Calculated properties

Compound & Case & Theory & Remark & Change in adsorption energy from the clean surface (positive if weaker) [eV] \\
\hline
CH$_{3}$OH coadsorbed with acac on Ru(10$\bar{1}$5) (acac preadsorbed at 1.8 nm⁻²) & 1.69 nm² cell, acac: acetylacetonate & optB88-vdW//rev-vdW-DF2 & the same calculation in rev-vdW-DF2 missed its lab check on clean surfaces; the clean surface's cell may differ in width & -0.39 \\